MACE-MPA-0 (machine-learned potential) run on Mg3CuO4 in Pm-3m, no. 221 finished: enthalpy of mixing ΔH_mix from the Fm-3m end members MgO and CuO = -23.64 meV per atom